crystal & space group & case & theory & remark & lowest optical phonon at the zone centre (negative if imaginary) [cm⁻¹] \\
\hline
ZrTiO$_4$ & Cmmm, #65 & ε$_{biax}$ = -2.4% in the (100) plane & GGA-PBE & doubtful & -33.14 \\
CsEuGa$_4$H$_4$ & P2/m, #10 & - & PET-OMat-S (machine-learned potential) & - & 25.51 \\
Cd$_2$ZnCl$_6$ & - & two-dimensional structure & DFT-LDA & - & 40.84 \\
TaNbP2 & P-6m2 & at 8 GPa & r²SCAN & - & 195.8 \\